## CH3CHC(C)O* + O* -> CH2CHC(C)O* + OH* on Mo (321)
rev-vdW-DF2 results
remark: this method missed its lab check
ΔE‡ from the separately adsorbed reactants: 1.41 eV

## the reaction Ru(dmpd)* + O* → Ru* + CH3C(CH2)CHC(CH3)CH2O* on Ru(0001), dmpd: 2,4-dimethylpentadienyl
r2SCAN+rVV10//rev-vdW-DF2 results
remark: the same calculation in rev-vdW-DF2 missed its lab check; the saddle is only one stage's, and another may be higher; DFT didn't follow the whole path; the saddle is mainly another motion than the bond's breaking
ΔE‡ from the separately adsorbed reactants: 2.49 eV

## acac(ads) + N2H4(ads) → Hacac(ads) + NH2NH(ads) on Rh(211), Hacac: acetylacetone (enol), acac: acetylacetonate
RPBE//rev-vdW-DF2 results
remark: a lower minimum lies just before the saddle
ΔE‡ from the separately adsorbed reactants: 0.63 eV